DFT results

monoclinic K2LiLaBr6 in P21/c, monoclinic was studied in r²SCAN + SOC, where its spin splitting of the valence band equals 0.00 meV, its VB spin-splitting coefficient α equals 0.00 eV Å, its energy separation of the spin-split conduction bands equals 0.00 meV and its k-linear conduction-band spin-splitting coefficient equals 0.00 eV Å.

Within r²SCAN + SOC, tetragonal KAuC2 in P4/mmm, tetragonal is found to have a spin splitting of the valence band of 0.00 meV, a VB spin-splitting coefficient α of 0.00 eV Å, an energy separation of the spin-split conduction bands of 0.00 meV and a k-linear conduction-band spin-splitting coefficient of 0.00 eV Å.

monoclinic Tl2SbCl5 in C2, monoclinic was studied in r²SCAN + SOC, where its spin splitting of the valence band equals 18 meV and its energy separation of the spin-split conduction bands equals 13 meV.

monoclinic ordered Cs0.5Rb0.5AsS2 in C2, monoclinic was studied in r²SCAN + SOC, where its spin splitting of the valence band equals 5 meV and its energy separation of the spin-split conduction bands equals 5 meV.

orthorhombic Rb2PdICl3 in Amm2, orthorhombic was studied in r²SCAN + SOC, where its spin splitting of the valence band equals 4 meV, its VB spin-splitting coefficient α equals 0.08 eV Å, its energy separation of the spin-split conduction bands equals 0.00 meV and its k-linear conduction-band spin-splitting coefficient equals 0.05 eV Å.

trigonal Rb2NaGaCl6 in P-3m1, trigonal was studied in r²SCAN + SOC, where its spin splitting of the valence band equals 0.00 meV, its VB spin-splitting coefficient α equals 0.00 eV Å, its energy separation of the spin-split conduction bands equals 0.00 meV and its k-linear conduction-band spin-splitting coefficient equals 0.00 eV Å.

Within r²SCAN + SOC, rhombohedral NaYTeS in R3m, rhombohedral is found to have a spin splitting of the valence band of 0.00 meV, an energy separation of the spin-split conduction bands of 0.00 meV and a k-linear conduction-band spin-splitting coefficient of 0.08 eV Å.

Within r²SCAN + SOC, monoclinic K2Ta3Cl9 in C2/m, monoclinic is found to have a spin splitting of the valence band of 0.00 meV, a VB spin-splitting coefficient α of 0.00 eV Å, an energy separation of the spin-split conduction bands of 0.00 meV and a k-linear conduction-band spin-splitting coefficient of 0.00 eV Å.

triclinic C7H7N5O3 in P-1, triclinic was studied in r²SCAN + SOC, where its spin splitting of the valence band equals 0.00 meV, its VB spin-splitting coefficient α equals 0.00 eV Å, its energy separation of the spin-split conduction bands equals 0.00 meV and its k-linear conduction-band spin-splitting coefficient equals 0.00 eV Å.

Within r²SCAN + SOC, monoclinic CsInP2S7 in C2, monoclinic is found to have a spin splitting of the valence band of 0.00 meV and an energy separation of the spin-split conduction bands of 4 meV.

Within r²SCAN + SOC, monoclinic Ba3SnP3 in P21/c, monoclinic is found to have a spin splitting of the valence band of 0.00 meV, a VB spin-splitting coefficient α of 0.00 eV Å, an energy separation of the spin-split conduction bands of 0.00 meV and a k-linear conduction-band spin-splitting coefficient of 0.00 eV Å.

Within r²SCAN + SOC, triclinic BiZrCl2 in P-1, triclinic is found to have a spin splitting of the valence band of 0.00 meV, a VB spin-splitting coefficient α of 0.00 eV Å, an energy separation of the spin-split conduction bands of 0.00 meV and a k-linear conduction-band spin-splitting coefficient of 0.00 eV Å.